DFT results

According to SCAN, a sheet of HfSSe has a CBM depth below vacuum of 5.1 eV.

According to MS2, ordered Si<sub>0.5</sub>Ge<sub>0.25</sub>Sn<sub>0.25</sub>(11-20) surface [#160] (H-passivated thin film, t = 4.1 Å) has an ionization potential (IP) of 5.3 eV.

At the PET-OMat-S (machine-learned potential) level, Si<sub>2</sub>CGe(1 0 0) surface [#31] (t<sub>film</sub> = 5.1 Å) shows a surface formation energy of 1.2 J m⁻².

At the DFT-LDA level, GaCCl [P-3m1] shows a density of states within about 0.2 eV of the Fermi energy of 0.119 states/eV per atom.

At the GGA-PBEsol level, the In<sub>Au</sub> defect in Au-Cu compound Au<sub>2</sub>Cu [#164] (1 in every 18 substituted) shows a cell parameter a of 2.858 angstrom, a c lattice constant of 6.567 angstrom, an average distance from the dopant site to its 12 nearest neighbors of 2.830 angstrom and a lattice volume change on a per-atom basis of 0.886 %.

At the r²SCAN level, a neutral Cl vacancy in LiCl [Immm] (under -2% of biaxial strain in the (110) plane, 32-atom cell, Li-rich) (remark: doubtful: it includes the strain energy of another functional's geometry) shows a formation energy of 0.8 eV.

At the DFT-LDA level, the B<sub>C</sub> defect (site 1 of 2) in graphite (C) [#194] (biaxial ε<sub>∥</sub> = +3% on (0001), doping level 1/48) (remark: doubtful: it includes the strain energy of another functional's geometry) shows a substitution energy of 0.5 eV.

At the GGA-PBEsol level, Ag<sub>2</sub>GeO<sub>3</sub>(1 0 0) surface [#59] (t<sub>film</sub> = 9.1 Å) shows a work function Φ of 5.4 eV.